First-principles data

Q: What does DFT (r2SCAN) give for B5N2P2Sb (space group R3m) (remark: doubtful)?
A: The density of electronic states g(E) within roughly 0.2 eV on either side of the Fermi level is 0.131 states/eV per atom.

Q: What does rVV10 give for RhNi4 (space group I4/mmm, #139) ((001) biaxial strain, ε = -2%)?
A: The density of electronic states g(E) within roughly 0.2 eV on either side of the Fermi level is 1.536 states/eV per atom, the spin polarisation near the Fermi level is -61.12 %, the maximum local spin moment is 0.727 μB, the element-resolved orbital moment for the most magnetic element is 0.056 μB, the energy relative to the unstrained structure is 7.645 meV per atom and the mean in-plane stress (negative in compression) is -5.550 GPa.